{"formula": "MoW2S5Se", "case": "2D sheet, uniaxial strain of +1% parallel to the shortest primitive vector", "xc": "CHGNet 0.3.0 (machine-learned potential)", "energy difference ΔE with respect to the unstrained lattice [meV per atom]": 0.634, "2D uniaxial stress σ (positive in tension) [N/m]": 0.684}
{"formula": "NbNaS2", "sg": "P63/mmc", "case": "(10-10) biaxial strain, ε = -1.5%", "xc": "PET-OMAD-S (machine-learned potential)", "energy difference ΔE with respect to the unstrained lattice [meV per atom]": 3.866, "mean biaxial stress (tension positive) [GPa]": -2.405}
{"formula": "C", "sg": "Fd-3m", "case": "+2% biaxial strain in the (001) plane", "xc": "CHGNet 0.3.0 (machine-learned potential)", "energy difference ΔE with respect to the unstrained lattice [meV per atom]": 9.375, "mean biaxial stress (tension positive) [GPa]": 13.56}
{"formula": "SnHfO4", "sg": "Cmmm", "case": "+2.4% uniaxial deformation along [100], cell otherwise fixed", "xc": "optB88-vdW", "energy difference ΔE with respect to the unstrained lattice [meV per atom]": 7.791, "uniaxial stress (+ tensile, − compressive) [GPa]": 7.967}
{"formula": "lanarkite (Pb2SO5)", "case": "(001) biaxial strain, ε = +2%", "xc": "DFT-PBE", "energy difference ΔE with respect to the unstrained lattice [meV per atom]": 2.475, "mean biaxial stress (tension positive) [GPa]": 1.232}
{"formula": "LuPdIn", "sg": "P-62m", "case": "-2% biaxial strain in the (0001) plane", "xc": "PET-MAD-S 1.6 (machine-learned potential)", "energy difference ΔE with respect to the unstrained lattice [meV per atom]": 4.171, "mean biaxial stress (tension positive) [GPa]": -1.649}
{"formula": "AlBN2", "sg": "P3m1", "case": "-3.6% biaxial strain in the (0001) plane", "xc": "PW91", "remark": "doubtful: it includes the strain energy of another functional's geometry", "energy difference ΔE with respect to the unstrained lattice [meV per atom]": 39.77}
{"formula": "Sn2GeSeTe2", "sg": "P-3m1", "case": "-0.5% biaxial strain in the (10-10) plane", "xc": "PET-MAD-S 1.6 (machine-learned potential)", "energy difference ΔE with respect to the unstrained lattice [meV per atom]": 0.258, "mean biaxial stress (tension positive) [GPa]": -0.324}
{"formula": "Ta2LiKO6", "sg": "R3", "case": "uniaxially strained by +1% along [0001]", "xc": "DFT-PBEsol", "energy difference ΔE with respect to the unstrained lattice [meV per atom]": 0.671, "uniaxial stress (+ tensile, − compressive) [GPa]": 2.024}
{"formula": "Al8Cu3Rh", "sg": "C2", "case": "(001) biaxial strain, ε = -1.2%", "xc": "MACE-MPA-0 (machine-learned potential)", "energy difference ΔE with respect to the unstrained lattice [meV per atom]": 2.349, "mean biaxial stress (tension positive) [GPa]": -2.096}
{"formula": "Sn2Hf2SeS7", "sg": "P1", "case": "+1.5% equibiaxial strain in (001), other strain components zero", "xc": "PET-MAD-S 1.6 (machine-learned potential)", "energy difference ΔE with respect to the unstrained lattice [meV per atom]": 5.421, "mean biaxial stress (tension positive) [GPa]": 2.695}
{"formula": "8H-carborundum", "sg": "P63mc", "case": "(0001) biaxial strain, ε = +0.8%", "xc": "Tersoff (force field)", "energy difference ΔE with respect to the unstrained lattice [meV per atom]": 2.290, "mean biaxial stress (tension positive) [GPa]": 4.629}